Task: estimate the r2SCAN result for LiHf3N4 (I4/mmm).
Answer: smallest principal plasma frequency ħω_p 4.13 eV, ratio of the two largest principal plasma energies (smaller/larger) 1, fraction of incident solar radiation absorbed by a flat surface 49 %, daylight transmittance at a film thickness of 10 nm 89 %, plasmonic quality factor −ε1/ε2 at 633 nm 0.00 and reflectance R at λ = 633 nm 20 %

Task: estimate the r2SCAN+rVV10 result for SrCuAsF (P4/nmm).
Answer: smallest principal plasma frequency ħω_p 0.39 eV, ratio of the two largest principal plasma energies (smaller/larger) 1, fraction of incident solar radiation absorbed by a flat surface 60 %, daylight transmittance at a film thickness of 10 nm 79 %, plasmonic quality factor −ε1/ε2 at 1064 nm 3.47 and reflectance R at λ = 1064 nm 68 %

Q: What does r2SCAN+rVV10 give for K2Li2Ba4Ag4Po3Te9 (Pmm2) (wavelength: 633, thickness: 10)?
A: The smallest principal plasma frequency ħω_p is 0.04 eV, the ratio of the two largest principal plasma energies (smaller/larger) is 0.99, the spectral width of the transparent region above the lowest plasmon frequency is 0.36 eV, the reflectance R at λ = 633 nm is 51 %, the plasmonic quality factor −ε1/ε2 at 633 nm is 0.00 and the lightness L* is 51.

Q: What does r2SCAN give for Cu2In6O5Br5 (Cmcm)?
A: The smallest principal plasma frequency ħω_p is 0.18 eV, the ratio of the two largest principal plasma energies (smaller/larger) is 0.71, the fraction of incident solar radiation absorbed by a flat surface is 70 %, the daylight transmittance at a film thickness of 200 nm is 1 %, the plasmonic quality factor −ε1/ε2 at 555 nm is 0.00 and the reflectance R at λ = 555 nm is 18 %.